1. monoclinic HgBiSbF8 [No. 8]: DFT (PBEsol) (remark: doubtful: the cell and its end members may not have kept one structure) mixing enthalpy with respect to C2/m HgBi2F8 and C2/m HgSb2F8 6.742 meV atom⁻¹